Calculated properties

ordered Mg₀.₂₅Zn₀.₇₅S₀.₇₅Se₀.₂₅ (space group R3m) | PET-OMat-S+D3(BJ) (machine-learned potential) | volume 20.9 Å³ per atom